Simulation summary

| compound | space group | case | functional | remark | result | lab value |
|---|---|---|---|---|---|---|
| rhombohedral RhBO<sub>3</sub> | R-3c | - | r2SCAN meta-GGA | - | density 5.96 g/cm³; energy above competing phases -39 meV/atom; cohesive energy 5.79 eV/atom | - |
| rhombohedral Y<sub>3</sub>Te<sub>4</sub> | R3m | - | vdW-DF-cx | - | energy of formation -1.38 eV/atom | - |
| monoclinic SrLa<sub>2</sub>WO<sub>7</sub> | P2<sub>1</sub>/c | - | HSE06 hybrid DFT | - | calculated least direct gap 4.69 eV; density 7.00 g/cm³; energy above competing phases -10 meV/atom | - |
| monoclinic gadolinium sesquioxide | - | - | HSE06, on the structure from r2SCAN, of the electrons alone, at long wavelengths | - | birefringence in HSE06 0.039; refractive index in HSE06 2.013 | refractive index = 2.04 (B, at 589 nm) |
| orthorhombic YCu<sub>4</sub>Si<sub>2</sub> | Cmmm | - | r2SCAN meta-GGA | - | shear modulus 68 GPa; Young's modulus 173 GPa | - |
| tetragonal Ca<sub>3</sub>Rh<sub>2</sub>Bi<sub>3</sub> | P4/mmm | - | Meep, on r2SCAN+rVV10 | - | contrast of the mask's dense lines 93.5 %; mask's difference in best focus between two pitches 8.1 nm | - |
| monoclinic ZrVO<sub>4</sub> | P2/c | - | r2SCAN, with HSE06's ε∞ | - | highest vibration at Γ, with the longitudinal shift 849 cm⁻¹; largest principal refractive index 2.45 | - |
| orthorhombic iron(III) titanate(023) surface | Cmc2<sub>1</sub> | - | r2SCAN meta-GGA | - | surface energy 0.88 J/m2 | - |
| triclinic KNa<sub>2</sub>BaFeTi<sub>3</sub>Si<sub>4</sub>O<sub>18</sub> | P1 | - | r2SCAN+U | - | energy of formation -2.98 eV/atom | - |
| wurtzite-stannite Cu2ZnGeS4 | Pmn21 | - | r2SCAN meta-GGA | - | lattice thermal conductivity along a at 300 K by the Boltzmann equation in r2SCAN 9.01 W/(m K); lattice thermal conductivity along b at 300 K by the Boltzmann equation in r2SCAN 7.67 W/(m K); lattice thermal conductivity along c at 300 K by the Boltzmann equation in r2SCAN 9.27 W/(m K); free path beyond which half of the heat is carried at 300 K by the Boltzmann equation in r2SCAN 177.3 nm; mean lattice thermal conductivity with one isotope of each element at 300 K by the Boltzmann equation in r2SCAN 8.74 W/(m K); share of the heat-carrying phonons' scattering that is by four-phonon collisions at 300 K by the Boltzmann equation in r2SCAN 13.0 % | - |
| orthorhombic La<sub>3</sub>ZnO | Imma | - | phonons alone in r2SCAN, at 300 K | - | mean free path of electrons at 300 K in r2SCAN, with any correction for spin-orbit coupling 2.7 nm; phonon-limited resistivity at 300 K in r2SCAN, with any correction for spin-orbit coupling 92.37 μΩ cm | - |
| tetragonal Ta<sub>4</sub>Nb<sub>4</sub>Re | I4/mmm | - | the bands' velocities (r2SCAN, with PBEsol's spin-orbit correction) | - | plasma energy in r2SCAN, with any correction for spin-orbit coupling 5.51 eV | - |
| orthorhombic La<sub>2</sub>SnO<sub>5</sub> | Pnma | - | HSE06 hybrid DFT | - | volume 15.4 Å³/atom | - |
| PbNd3O6 | R-3 | temperature: 300 | HSE06 hybrid DFT | - | lattice thermal conductivity along c at 300 K by the Boltzmann equation in HSE06 4.22 W/(m K) | - |
| rhombohedral Sc<sub>3</sub>AlO<sub>6</sub> | R-3 | temperature: 300 | Boltzmann equation in PBEsol | - | mean lattice thermal conductivity at 300 K by the Boltzmann equation in PBEsol 16.42 W/(m K); lattice thermal conductivity in its worst direction at 300 K by the Boltzmann equation in PBEsol 14.86 W/(m K); ratio of the best direction's lattice thermal conductivity to the worst's at 300 K by the Boltzmann equation in PBEsol 1.16; mean width of the phonons, as a share of their frequency, at 300 K by the Boltzmann equation in PBEsol 1.17 %; share of the lattice thermal conductivity that is tunnelling between modes at 300 K by the Boltzmann equation in PBEsol 4.59 % | - |
| trigonal GaAlN<sub>2</sub> | P3m1 | - | HSE06 hybrid DFT | - | calculated least direct gap 4.21 eV | - |
| monoclinic LaCuS<sub>2</sub>(011) surface | P2<sub>1</sub>/c | - | r2SCAN meta-GGA | - | surface energy 0.55 J/m2 | - |
| orthorhombic SBTi | Cmcm | - | Meep, on r2SCAN with the gap of HSE06 | - | efficiency of a flat lens's zone at 532 nm 58.4 % | - |
| SrPrAl3O7 | Cmm2 | - | r2SCAN meta-GGA | - | energy of formation -3.42 eV/atom | - |
| orthorhombic calcium bismuth tantalate | Cmc2<sub>1</sub> | - | strained cells' stresses (r2SCAN) | - | longitudinal modulus, as AMSET was given it 173 GPa | - |
| Gd3InO6 | R-3 | - | r2SCAN meta-GGA | - | free path beyond which half of the heat is carried at 300 K by the Boltzmann equation in r2SCAN 116.4 nm; share of the heat-carrying phonons' scattering that is by four-phonon collisions at 300 K by the Boltzmann equation in r2SCAN 2.8 %; rise in the lattice thermal conductivity in r2SCAN at 300 K with one isotope of each element 0.6 % | - |
| γ-Fe<sub>2</sub>WO<sub>6</sub> | - | - | HSE06, on the structure from r2SCAN+U | - | electronic permittivity 5.55 | - |
| spinel nickel orthogermanate | - | - | r2SCAN+U | without scattering by spins | lattice thermal conductivity along a at 300 K by the Boltzmann equation in r2SCAN+U 37.13 W/(m K); lattice thermal conductivity along b at 300 K by the Boltzmann equation in r2SCAN+U 37.13 W/(m K); lattice thermal conductivity along c at 300 K by the Boltzmann equation in r2SCAN+U 37.13 W/(m K); lattice thermal conductivity in its best direction at 300 K by the Boltzmann equation in r2SCAN+U 37.13 W/(m K); mean lattice thermal conductivity with one isotope of each element at 300 K by the Boltzmann equation in r2SCAN+U 38.38 W/(m K) | - |
| rhombohedral Ba<sub>4</sub>PdO<sub>6</sub> | R-3c | - | r2SCAN meta-GGA | - | density 6.51 g/cm³; energy above competing phases -12 meV/atom; cohesive energy 4.97 eV/atom | - |